Mg₂Pd₃In₂ [R-3m, no. 166]; r2SCAN; compression modulus: 96 GPa